Computed values

## Er2Si2O7 (C2/m, no. 12)
PET-OMat, Reuss's bound at 300 K (on a structure that the potential relaxed and DFT didn't) results
KR (300 K, MLIP): 139 GPa

## NdNi2As2 (I4/mmm, no. 139)
a learned potential, Reuss's bound at 300 K, on a structure that the potential relaxed and DFT didn't results
KR (300 K, MLIP): 115.9 GPa

## RhAs3 (Im-3)
a learned potential, Reuss's bound at 300 K, on a structure that the potential relaxed and DFT didn't results
KR (300 K, MLIP): 133.3 GPa
experiment: bulk modulus 130 GPa (skutterudite)

## NaTmPb2 (P4/mmm, no. 123)
PET-OMat, Reuss's bound at 300 K (on a structure that the potential relaxed and DFT didn't) results
KR (300 K, MLIP): 30 GPa

## HfAuAl (Pnma, no. 62)
a learned potential, Reuss's bound at 300 K, on a structure that the potential relaxed and DFT didn't results
KR (300 K, MLIP): 142.6 GPa

## NaMo3Te3 (P63/m, no. 176)
a learned potential, Reuss's bound at 300 K, on a structure that the potential relaxed and DFT didn't results
KR (300 K, MLIP): 32.7 GPa

## MgSn2Sb2 (R-3m, no. 166)
a learned potential, Reuss's bound at 300 K, on a structure that the potential relaxed and DFT didn't results
KR (300 K, MLIP): 43.9 GPa

## MoZn9 (P-3m1, no. 164)
a learned potential, Reuss's bound at 300 K, on a structure that the potential relaxed and DFT didn't results
KR (300 K, MLIP): 92 GPa

## ZrPtGe (F-43m, no. 216)
PET-OMAD, Reuss's bound at 300 K (on a structure that the potential relaxed and DFT didn't) results
KR (300 K, MLIP): 149 GPa

## Cu3Au-type NbIr3
PET-OMAD, Reuss's bound at 300 K (on a structure that the potential relaxed and DFT didn't) results
KR (300 K, MLIP): 310 GPa

## Heusler DyPd2In
a learned potential, Reuss's bound at 300 K, on a structure that the potential relaxed and DFT didn't results
KR (300 K, MLIP): 111.3 GPa

## Pd2In3Sn (Pmma)
a learned potential, Reuss's bound at 300 K, on a structure that the potential relaxed and DFT didn't results
KR (300 K, MLIP): 85.4 GPa